Simulation summary

r²SCAN+rVV10 with HSE06 band edges gives a Li atom occupying a Mg lattice site in Mg3Te2Se (#9) (4a site at x = 0, y = 0.07, z = 0, growth conditions giving the lowest defect formation energy) (remark: further charges may be stable) a midgap formation energy of 0.30 eV. r²SCAN with HSE06 band edges gives S vacancy in GeS2 (I-42d) (in the growth that favours it most) a midgap formation energy of 0.98 eV.